DFT results

Task: estimate the r²SCAN result for Ta substituting for Ca (next to 6 Ge) in CaInGe (P63/mmc) (1 in 12).
Answer: density of states within about 0.4 eV of the Fermi level 0.286 states/eV per atom